Formula; Symmetry; Case; Functional; Result
MgGa2SnN4; I-42m; at 300 K; r²SCAN; "median phonon mean free path for heat conduction 320 nm; median speed of heat-carrying phonons 4.1 km/s; median heat-carrier lifetime 70 ps"
Na2P2S6; P21/m, No. 11; conduction electrons; HSE06+SOC; "thermopower at 600 K for a doping level of 1e+18 cm⁻³ -722 uV/K; thermopower at 600 K for a doping level of 1e+19 cm⁻³ -523 uV/K; thermopower at 600 K for a doping level of 1e+20 cm⁻³ -325 uV/K; thermopower at 600 K for a doping level of 1e+21 cm⁻³ -130 uV/K"